Within rev-vdW-DF2, the reaction Ni(CH3C(O)CHC(CH2)O)* → Ni* + CH3C(O)CHC(CH2)O* on Ni(111) is found to have a nickel-oxygen distance in the activated complex (bond being broken) of 2.52 Å, an imaginary frequency of the transition state (magnitude, rigid slab) of 30 1/cm, a net adsorbate charge at the transition state from Bader analysis of -0.69 e and a ZPE(TS) − ZPE(reactant state) of -0.03 eV.